BaSb2S4 in P21/c by r²SCAN+rVV10 → hole mass (along a) 0.90 m_e, hole mass (along b) 2.2 m_e, hole mass (normal to the ab plane) 9.6 m_e
trigonal La6MgSn2S14 in P3 by DFT (r2SCAN) → hole mass (in the ab plane) 1.8 m_e, hole mass (along c) 0.41 m_e